DFT results

| Formula | Case | Functional | Remark | Result |
|---|---|---|---|---|
| pair of neutral F and Rb atoms in vacuum | lowest electronic state obtained, classical binary collision, repulsive part of the potential only, energy in the centre-of-mass frame | scalar-relativistic r²SCAN | not checked against measurements | momentum-transfer cross section (at 100 eV) 2.76 Å²; momentum-transfer cross section (at 300 eV) 1.66 Å²; momentum-transfer cross section (at 1000 eV) 0.811 Å²; momentum-transfer cross section (at 3000 eV) 0.363 Å² |
| amorphous InGaZnO4 cooled from the melt at 270 K/ps | Zn atom (bonded to 4 O; to 5 O without the defect; 2.59 Å from the defect) at an O vacancy (charge 0; the missing O was bonded to 1 In, 2 Ga and 1 Zn; nearest metals In at 1.2 Å, Ga at 1.7 Å, Ga at 2.3 Å, Zn at 2.6 Å and In at 3.6 Å) | DFT-r2SCAN | not checked against measurements; a learned potential made the glass; with the core hole its sign may differ | initial-state Zn 1s binding-energy shift (relative to its element's mean in the defect-free film) 0.21 eV; initial-state Zn 1s binding-energy shift (relative to the same atom without the defect) 0.43 eV |